First-principles data

Co₃PdTe₈ in C2/m, monoclinic by r2SCAN+rVV10 -> elastic constant (C11) 47.4 GPa, elastic constant (C12) 31.5 GPa, elastic constant (C13) 33.7 GPa, elastic constant (C22) 122 GPa, elastic constant (C23) 56.8 GPa, elastic constant (C33) 125 GPa
Fr₃NaCl₄ in Amm2, orthorhombic by r2SCAN+rVV10 -> mean Bader charge (Fr) 0.86 e, mean Bader charge (Na) 0.88 e, mean Bader charge (Cl) -0.86 e
PdAu₈In₂ in C2/m, monoclinic by r2SCAN -> states at the Fermi level 0.31 per eV per atom
C₅H₁₃N₃O₅ in P2₁, monoclinic by r2SCAN+rVV10 -> mean Bader basin volume (C) 7.2 Å³, mean Bader basin volume (H) 4.6 Å³, mean Bader basin volume (O) 16.5 Å³, mean Bader basin volume (N) 10.3 Å³
BaRhZn2 in Cmcm by r2SCAN -> field gradient Vzz (Zn) 6.85 ×10²¹ V/m², field gradient's asymmetry (Zn) 0.10, quadrupole coupling size (Zn) 20.2 MHz, highest NQR line (Zn) 6.05 MHz
Fe₂ScOsO₈ in Cmmm, orthorhombic by r2SCAN+U -> mean Bader basin volume (Fe) 7.7 Å³, mean Bader basin volume (Sc) 8.3 Å³, mean Bader basin volume (Os) 9.4 Å³, mean Bader basin volume (O) 12.3 Å³
TiNi₂Pt in Cmcm, orthorhombic by r2SCAN -> plasma frequency 2.21 eV, rms Fermi velocity 2.88 ×10⁵ m/s, resistivity times mean free path 40.9 ×10⁻¹⁶ Ω m², lowest plasma frequency 1.88 eV, highest plasma frequency 2.52 eV, resistivity times mean free path along best axis 23.0 ×10⁻¹⁶ Ω m²
Ce₅Ga₂Ge in I4/mcm, tetragonal by r2SCAN -> quadrupole coupling size (Ge) 25.6 MHz, highest NQR line (Ge) 4.27 MHz